According to MACE-MPA-0 (machine-learned potential), MoNb<sub>2</sub>Zr in P4/mmm, no. 123 has a Voigt–Reuss–Hill shear modulus of 27.27 GPa, a Hill-averaged Young's modulus of 77.43 GPa, an elastic stiffness constant C<sub>11</sub> of 259.8 GPa, an elastic stiffness constant C<sub>12</sub> of 88.05 GPa, an elastic stiffness constant C<sub>13</sub> of 119.4 GPa and an elastic stiffness constant C<sub>33</sub> of 276.9 GPa.

According to GGA-PBEsol, InGa2AlP2As2 in Fmm2 has a Voigt–Reuss–Hill shear modulus of 40.77 GPa, a Hill-averaged Young's modulus of 103.1 GPa, a formation energy referenced to the Fmm2 phases of Ga<sub>3</sub>AlP<sub>2</sub>As<sub>2</sub> and In<sub>3</sub>AlP<sub>2</sub>As<sub>2</sub> of 8.654 meV per atom, a Poisson's ratio (Hill) of 0.264, an empirically predicted hardness H<sub>V</sub> of 6.156 GPa and a longitudinal sound speed in the polycrystalline material of 5.309 km/s.